When WFePt2 [Pmmn] is calculated with r²SCAN, the calculated density is 18.17 g/cm3, the E$_{hull}$ (compound itself excluded from the hull) is 37 meV/atom, the atomization energy per atom is 6.26 eV/atom and the electronic DOS g(E$_F$) is 0.44 per eV per atom.
When a (101)-oriented AlFS surface [#131] is calculated with PBEsol, the γ$_{surf}$ is 0.74 J/m2.
We ran r2SCAN+rVV10 on orthorhombic Tl₄Ag₃AuTi₂Te₈ [No. 16] and found that its average volume per atom is 31.2 A^3/atom.
We ran r²SCAN on the (40-1) surface of Ta2FeOsAl2 [C2/m] and found that its γ$_{surf}$ is 2.62 J/m2.
When Ba$_8$O$_{24}$Re$_2$W$_3$ [#166] is calculated with r²SCAN, the net magnetic moment μ is 0.00 Bohr magnetons per atom.
We ran r²SCAN on HfTi2Mo3C6 [P63/mcm] and found that its net magnetic moment μ is 0.00 Bohr magnetons per atom.
We ran r2SCAN+U on Sc2V2O7 [Fd-3m] and found that its calculated density is 4.43 g/cm3 and its E$_{hull}$ (compound itself excluded from the hull) is 56 meV/atom.
When Ta4SeS7 [P-3m1] is calculated with r2SCAN+rVV10, the calculated E$_g$ is 0.00 eV.